Calculated properties

When K2AgVSe4(100) (Fddd) (7.3 Å thick layer) is calculated with LDA (remark: doubtful), the work function is 4.11 eV. We ran HSE06 on Hf substituting for Sc in SrScSb (P4/nmm) (1 in 8) and found that its density of states within about 0.4 eV of the Fermi level is 0.573 states/eV per atom. We ran DD-r2SCANH on Ga2B3P5 (Cm) and found that its calculated band gap is 1.29 eV. When ordered Sr1.5Ca0.5Zn (P4mm) is calculated with LDA (remark: doubtful: it includes the strain energy of another functional's geometry), the formation energy is 0.01 eV per atom. When W6AgRh17 (C2) is calculated with HISS, the density of states within about 0.4 eV of the Fermi level is 0.479 states/eV per atom. When BaIrGeO6 (P312) is calculated with LDA (remark: not the ground state; doubtful: it includes the strain energy of another functional's geometry), the formation energy is -1.87 eV per atom. We ran vdW-DF on Rb2NaIrBr6(10-10) (P-3m1) (19.1 Å thick layer) (remark: doubtful: it includes the strain energy of another functional's geometry) and found that its surface energy is 0.20 J/m². We ran HSE06 on Sc6Sn2O(111) (Fm-3m) (10.2 Å thick layer) (remark: doubtful: it includes the strain energy of another functional's geometry) and found that its surface energy is 1.12 J/m². When Sr2Sn3O8 (C2/m) is calculated with PBEsol (remark: doubtful), the hole mass (harmonic mean over directions) is 5.080 m_e. We ran r2SCAN+rVV10 on a Si-on-N substitution (site 2 of 4) in AlB2N2P (P3m1) (25% Si substitution) and found that its density of states within about 0.4 eV of the Fermi level is 0.113 states/eV per atom. We ran PBEsol on Mg6Bi2N (Fm-3m) and found that its density of states within about 0.4 eV of the Fermi level is 0.342 states/eV per atom. When the (11-20) surface of ZrNbAlC (P-6m2) (7.9 Å film) is calculated with r2SCAN, the work function is 3.19 eV. When Pd3NiSiGe3 (Pm) is calculated with PET-OMat-S (machine-learned potential), the transverse speed of sound in a polycrystal is 2.340 km/s and the elastic Debye temperature is 313.7 K. We ran r2SCAN on a Se-on-As substitution in TaNb5AsP5 (P1) (substitution level 1/4) and found that its lattice constant a is 3.353 Å, its lattice constant b is 3.359 Å, its lattice constant c is 17.42 Å, its mean distance from the doped site to its 6 nearest neighbours is 2.609 Å and its change in volume per atom is 0.005 %. When Ni8Al(001) (I4/mmm) (5.2 Å thick layer) is calculated with HISS (remark: doubtful: the cells may be in different spin or electronic states, so their differences needn't come from the stated change), the density of states within about 0.2 eV of the Fermi level is 0.190 states/eV per atom, the spin polarisation near the Fermi level is -4.52 % and the largest spin moment on one atom is 0.960 μB. When Mg substituting for Si (site 1 of 2) in α-Si3N4 (P31c) (1 in 12) is calculated with LDA (remark: doubtful: the moment doesn't fit the electron count, so bands are partly filled on this k-mesh), the net spin moment of the cell is 1.775 μB and the largest spin moment on one atom is 0.359 μB.